ZnO, nearest-neighbor Ag_Zn–Li_Zn pair, minimum-energy configuration at every charge state | HSE06 (remark: the pair may not be bound; not checked against measurements) | transition level above valence band (-1/-2) 1.77 eV | pressure coefficient of the transition level's height above the valence band (-1/-2) 10 meV/GPa | pressure coefficient of the transition level's depth below the conduction band (-1/-2) 6 meV/GPa